Crystal	Symmetry	System	Method	Remark	Result
reaction Si(OH)$_{3}$-SiH$_{2}$OH + F⁻ (Si-Si cleavage, aqueous, Si cluster model)	-	3 further explicit waters, etchant at 1 mol/L, associative path	ωB97M-V/C-PCM//B3LYP-D4	this method missed its lab check	ΔG(separated reactants → product complex) at 25 °C -126.2 kJ mol⁻¹
gaseous GeCl3(OtBu)	-	name: (tert-butoxy)trichlorogermane	ωB97M-V without VV10//ωB97X-D3(BJ)	-	μ 2.55 D
gaseous AsO2Br⁻	-	doublet, anion of: bromodioxoarsenic	ωB97X-D3(BJ)	-	ω_1 (harmonic, 6 modes in ascending order) 162 1/cm; ω_2 (harmonic, 6 modes in ascending order) 166 1/cm; ω_3 (harmonic, 6 modes in ascending order) 262 1/cm; ω_4 (harmonic, 6 modes in ascending order) 320 1/cm; ω_5 (harmonic, 6 modes in ascending order) 894 1/cm; ω_6 (harmonic, 6 modes in ascending order) 919 1/cm
amorphous indium gallium zinc oxide with an atomic ratio of In:Ga:Zn = 1:1:4	-	O atom (bonded to 4 Zn; 3.06 Å from the defect) at an O vacancy (charge 0; the missing O was bonded to 1 Ga and 2 Zn; nearest metals Zn at 1.5 Å, Ga at 1.6 Å, Zn at 1.8 Å, Zn at 3.4 Å and In at 3.6 Å)	DFT-r2SCAN	not checked against measurements; a learned potential made the glass; with the core hole its sign may differ	initial-state chemical shift of the O 1s binding energy from its mean in the defect-free film 0.09 eV; defect-induced initial-state shift in the O 1s binding energy of the same atom 0.08 eV
bare Mo(110) slab	-	1-hexene adsorbed, 1.12 nm² cell	transition-state theory on rev-vdW-DF2//r2SCAN+rVV10	this method missed its lab check on desorption	Arrhenius activation energy for molecular desorption (250 °C) 2.07 eV; base-10 logarithm of the rate constant for desorption of the intact molecule in s⁻¹ at 150 °C -5.6; base-10 logarithm of the rate constant for desorption of the intact molecule in s⁻¹ at 250 °C -0.9; base-10 logarithm of the rate constant for desorption of the intact molecule in s⁻¹ at 350 °C 2.3; base-10 logarithm of the rate constant for desorption of the intact molecule in s⁻¹ at 450 °C 4.6
free-standing (001) slab of polar orthorhombic (Pca21) Hf$_{0.5}$Zr$_{0.5}$O$_{2}$ with 6 cation layers	-	polar axis c, Hf and Zr in alternate planes, 1×2 cell, with 2 × (OH⁻ added on the positive face and H⁺ added on the negative face), doped with 2 La for Hf and 1 O vacancy per 53 Å² cell, dopants in the outermost cation layer at the polarization's negative face	r2SCAN on r2SCAN+rVV10 geometries	not checked against measurements	reaction energy for La doping that consumes hexagonal La$_{2}$O$_{3}$ and yields monoclinic HfO$_{2}$ -0.744 eV per La
asymmetric 48.2° grain boundary (5 -7 1)/(-1 -1 1) (Σ15) in fluorite PtAl2	-	-	DFT-r2SCAN	-	excess volume per unit area -0.12 angstrom; nearest-neighbor Al-Al distance (shortest) 2.60 angstrom; minimum Al-Pt distance 2.44 angstrom; nearest-neighbor Pt-Pt distance (shortest) 2.94 angstrom
baddeleyite-type HfO$_{2}$	-	silicon at the hafnium position, charge +1, spin 1/2, about C1 symmetry, nucleus: Hf with 7 O at 2.05 to 2.23 Å, 2.19 Å from the atom with the most spin	DD-PBE0 on HSE06 geometries	-	Voronoi spin population of the atom -0.005 electrons
reaction Al(C2H5)3* → Al(C2H5)2* + C2H5* on Al/Ni-terminated NiAl(110) precovered with 6.4 Cl per nm²	-	0.94 nm² cell	rev-vdW-DF2	this method missed its lab check on clean surfaces' barriers; the layer rearranges into a higher form than its reference, and a lower one may exist; it may split as it lands; the search may have missed a lower arrangement of the layer	forward activation barrier from the adsorbed reactant 0.12 eV
gas-phase dissociative electron attachment e⁻ + NsBu2 → CH3CH2CH(CH3)N + CH3CHCH2CH3⁻	-	parent molecule: di-sec-butylaminyl radical	PBE0-D3(BJ)//ωB97X-D3(BJ)	not checked against measurements	thermodynamic energy threshold E$_{thr}$ at 0 K 3.36 eV
aqueous oxidation of the Si-Si bond of Si(AsH2)(SiH3)(OH)-SiH3 (a cluster model of silicon with arsenic) by HO2⁻	-	3 further explicit waters, etchant at 1 mol/L, multistep oxidation	PBE0-D3(BJ)/SMD//B3LYP-D4	this method missed its lab check	activation free energy at 25 °C (largest rise from the reactants or any earlier minimum) 42.2 kJ mol⁻¹; per-bond log10 TST rate (rate in s⁻¹) for 1 M etchant at T = 25 °C 5.4
gas-phase reaction PdF$_{4}$⁻ → PdF$_{3}$ + F⁻	-	-	ωB97M-V//ωB97X-D3(BJ)	not checked against measurements	energy of dissociation at 0 K 4.37 eV
cleavage of surface-bound OH into adsorbed H and O atoms on the Ru/Si-terminated (110) facet of RuSi (isostructural with CsCl)	-	-	harmonic transition-state theory on r2SCAN+rVV10//rev-vdW-DF2	the same calculation in rev-vdW-DF2 missed its lab check on barriers	decadic logarithm of the forward rate coefficient in s⁻¹ at 200 °C 1.7; decadic logarithm of the forward rate coefficient in s⁻¹ at 300 °C 3.5; decadic logarithm of the forward rate coefficient in s⁻¹ at 400 °C 4.9; log10 of the reverse reaction rate per site in s⁻¹ at unit coverages and 300 °C 1.7
reaction 2 CoAl(s) + Co(CH2CHCH2)(CO)3(g) → Al2O3(s) + 3 Co(s) + 19/4 C(s) + 5/4 CH4(g)	-	-	rev-vdW-DF2	this method missed its lab check, putting depositions too far uphill	reaction energy (electronic) -10.72 eV; reaction free energy ΔG(T = 200 °C, p$_{i}$ = 1 bar for each gas) -10.01 eV; reaction free energy ΔG(T = 300 °C, p$_{i}$ = 1 bar for each gas) -9.86 eV; reaction free energy ΔG(T = 400 °C, p$_{i}$ = 1 bar for each gas) -9.70 eV
monoclinic (P21/c) ZrO2 with Y on 6.25% of the cation sites, Ge on 3.12% of the cation sites and compensating vacancies on 1.56% of the O sites	-	stress-free, one quasi-random Zr29Y2GeO63 cell	HSE06 on r2SCAN+rVV10 geometries	not checked against measurements	theoretical band gap E$_{g}$ (counting any defect levels) 5.21 eV
Langmuir–Hinshelwood reaction of TaF$_{5}$* with H* yielding TaF$_{4}$* and HF* on N-terminated epsilon-TaN(10$\bar{1}$1)	-	-	r2SCAN+rVV10//rev-vdW-DF2	the same calculation in rev-vdW-DF2 missed its lab check; a lower path, on which other bonds change too, may exist; only an estimate, as no saddle converged; a reactant or product has no intact minimum	activation energy relative to the separately adsorbed reactants 3.07 eV
Cl-terminated Si(100)-(2×1), one Cl per surface dimer atom	-	reaction SiH3Me → SiH2Me* + H* (opening one of the surface's Si-Si bonds; SiH3Me = methylsilane), 1.18 nm² cell, gas at 10 Pa	transition-state theory on ωB97M-V//r2SCAN+rVV10	r2SCAN+rVV10 missed its lab check on sticking probabilities; a higher saddle may lie on the way; the product can fall back, so it assumes a further step that takes 1 s; with estimated vibrations	log10 of the net turnover frequency in s⁻¹ at 150 °C, neglecting competing reactions -25.1; log10 of the net turnover frequency in s⁻¹ at 250 °C, neglecting competing reactions -20.2; log10 of the net turnover frequency in s⁻¹ at 350 °C, neglecting competing reactions -17.9; log10 of the net turnover frequency in s⁻¹ at 450 °C, neglecting competing reactions -17.1
gas-phase reaction WCl5 + cyclo[OSiH2OSiH2] → W(OSiH2OSiH2Cl)Cl4	-	second reactant: a molecular model of a siloxane ring of two Si; surface modeled: silica	transition-state theory with Eckart tunneling on ωB97M-V//ωB97X-D3(BJ)	not checked against measurements; overstated, as the saddle lies below the reactants; strong spin-orbit coupling is left out	log10 of the high-pressure-limit rate constant (cm³ molecule⁻¹ s⁻¹) at 100 °C -9.6; log10 of the high-pressure-limit rate constant (cm³ molecule⁻¹ s⁻¹) at 200 °C -9.6; log10 of the high-pressure-limit rate constant (cm³ molecule⁻¹ s⁻¹) at 300 °C -9.9; log10 of the high-pressure-limit rate constant (cm³ molecule⁻¹ s⁻¹) at 400 °C -10.4
the gas-phase ion-pair formation e⁻ + SnH2(NH2) → SnH2⁺ (as loosely held pieces) + NH2⁻ + e⁻	-	-	ωB97M-V//ωB97X-D3(BJ)	not checked against measurements	thermodynamic energy threshold E$_{thr}$ at 0 K 9.13 eV
amorphous oxide of In and Ga in the atomic ratio 1:2	-	O atom (bonded to 2 In and 1 Ga; 3.74 Å from the defect) at an O vacancy holding one H (charge -1; as H on metal; the missing O was bonded to 2 In and 1 Ga; nearest metals Ga at 1.5 Å, In at 2.0 Å, In at 2.4 Å, Ga at 3.0 Å and Ga at 3.4 Å)	DFT-r2SCAN	such values missed their lab check; a learned potential made the glass; metals trap two of the electrons, and in HSE06 such forms are almost never as stable as charge +1	¹⁷O quadrupolar coupling constant C_Q 3.84 MHz; quadrupolar asymmetry 0.86
amorphous InGaZnO4	-	O atom (neighbours Zn at 1.94 Å (which has 4 O), Zn at 2.04 Å (4 O), In at 2.16 Å (5 O), In at 2.17 Å (6 O); 3.98 Å from the defect) at an O vacancy (charge 0; the missing O was bonded to 1 In, 1 Ga and 1 Zn; nearest metals Zn at 1.6 Å, Ga at 1.9 Å, In at 1.9 Å, Ga at 2.6 Å and Ga at 3.0 Å)	HSE06 on r2SCAN geometries	such values missed their lab check; a learned potential made the glass	¹⁷O quadrupolar coupling constant C_Q -2.88 MHz; quadrupolar asymmetry 0.13
amorphous oxide of In and Zn in the atomic ratio 5:1	-	In atom (neighbours O at 2.15, 2.18, 2.19, 2.23, 2.29 and 2.45 Å; nearest metal Zn at 3.09 Å; 4.93 Å from the defect) at an O vacancy (charge +1; the missing O was bonded to 3 In; nearest metals In at 1.8 Å, In at 2.0 Å, In at 2.2 Å, In at 3.6 Å and In at 3.6 Å)	DFT-r2SCAN	not checked against measurements; a learned potential made the glass; this method's Ga and In couplings were 30 to 70% too small in two measured radicals; the isotropic part lacks core polarization; this form is never the stable one in HSE06	¹¹⁵In isotropic hyperfine coupling constant 29.9 MHz; weakest principal hyperfine coupling to the indium-115 nucleus 28.3 MHz; principal hyperfine parameter A$_{ii}$ of ¹¹⁵In (second largest in magnitude) 28.5 MHz; ¹¹⁵In HFCC (largest-magnitude principal component) 33.0 MHz
gaseous SnH2(NH2)2	-	name: diamidodihydridotin	ωB97M-V//ωB97X-D3(BJ)	the ion is at best metastable	Sn 5p character of the excess-electron orbital in the relaxed anion 41 %; N 2p character of the excess-electron orbital in the relaxed anion 20 %; Sn 5s character of the excess-electron orbital in the relaxed anion 16 %; H 1s character of the excess-electron orbital in the relaxed anion 16 %; residual weight of the relaxed anion's extra-electron orbital after projecting out the occupied free-atom shells 6 %; root-mean-square (RMS) radius of the orbital occupied by the extra electron in the geometry-optimized anion 2.3 angstrom
unmodified silver (111)	-	ordered monolayer of the phosphonic acid C18H39O3P (R-PO(OH)2 → RPO3H* + ½ H2, R = octadecyl), 3.47 molecules per nm², 1 per cell	BEEF-vdW on rev-vdW-DF2 geometries	this kind of calculation missed its lab check; such changes were mostly too negative	work function shift ΔΦ on coating -0.41 eV
EtSH adsorbed on bare β-Ga2O3(010)	-	coverage 0.73 per nm², intact	RPBE-D3//r2SCAN+rVV10	not checked against measurements; the surface is metastable, as it has a lower form; at best metastable, as a reacted form is lower in r2SCAN+rVV10	adsorption energy E$_{ads}$ (negative = exothermic) -1.40 eV
α-Al2O3	R-3c	P on Al's site, charge -4, atom: O with 3 Al at 1.76 to 2.02 Å, 1 P at 1.81 Å and 1 O at 2.22 Å, 1.8 Å from the defect	HSE06 ΔSCF on r2SCAN geometries	such values missed their lab check	O 1s core-level shift (CLS) referenced to the ideal bulk crystal -2.38 eV
the gas-phase reaction HCl + Si(NH2)(OSiH3)3 → NH3 + SiCl(OSiH3)3	-	second reactant: a molecular model of an amino group on oxide; surface modeled: silicon oxynitride	transition-state theory with Eckart tunneling on CCSD(T)//ωB97X-D3(BJ)	not checked against measurements; overstated, as the saddle lies below the reactants	log10 of the high-pressure-limit rate constant (cm³ molecule⁻¹ s⁻¹) at 100 °C -17.2; log10 of the high-pressure-limit rate constant (cm³ molecule⁻¹ s⁻¹) at 200 °C -16.7; log10 of the high-pressure-limit rate constant (cm³ molecule⁻¹ s⁻¹) at 300 °C -16.3; log10 of the high-pressure-limit rate constant (cm³ molecule⁻¹ s⁻¹) at 400 °C -16.0
tetragonal ZrO$_{2}$ (P42/nmc) with Ce on 6.25% of cation sites in a layer-by-layer filling of adjacent cation planes normal to the polar phase's b axis	-	stress-free, Zr30Ce2O64 cell	DFT (LDA)	not checked against measurements	direction-averaged optical permittivity 5.75
Al(CH$_{3}$)* dissociation into Al* and CH$_{3}$* on Rh(211)	-	-	RPBE//rev-vdW-DF2	this method puts whole depositions too far uphill	ΔE$_{rxn}$ (species adsorbed separately) 0.16 eV
amorphous oxide of In and Ga in the atomic ratio 2:1	-	O atom (bonded to 4 In and 1 Ga; 3.07 Å from the defect) at an O vacancy (charge 0; the missing O was bonded to 4 In; nearest metals In at 1.9 Å, In at 2.1 Å, In at 2.2 Å, In at 2.6 Å and In at 3.6 Å)	HSE06 on r2SCAN geometries	such values missed their lab check; a learned potential made the glass; it may ionize in a larger cell	¹⁷O quadrupolar coupling constant C_Q 0.82 MHz
the gas-phase dissociative ionization e⁻ + dmap → (CH3)2NCH2CHO + CH3⁺ + 2 e⁻	-	parent molecule: 1-dimethylamino-2-propoxyl radical	CCSD(T)//ωB97X-D3(BJ)	not checked against measurements	thermodynamic energy threshold E$_{thr}$ at 0 K 10.16 eV
Si dangling bond (backed by three O) near the interface of nitrided SiO2 on Si0.75Ge0.25(110) strained to Si	-	6.1 Å into the amorphous SiO2 from interface 1, total charge 0, reaction: Si• + H2 → Si-H + H	DFT-r2SCAN	one path at one site in one model; the same calculation in HSE06 missed its lab check	energy of the reaction-path starting point relative to the neutral dangling bond and H$_{2}$ at infinite separation -0.02 eV; transition-state energy relative to the isolated neutral dangling bond and gas-phase H$_{2}$ 0.44 eV; energy of the reaction-path end point relative to the neutral dangling bond and H$_{2}$ at infinite separation 0.38 eV; total-energy change from separated reactants to separated products 0.45 eV